* AgHg₂InSe₃Te (space group Cm): DFT (LDA) (remark: doubtful: it includes the strain energy of another functional's geometry) mixing energy relative to AgHg₂InSe₄ and AgHg₂InTe₄ in the I4̄2m structure 5.841 meV/atom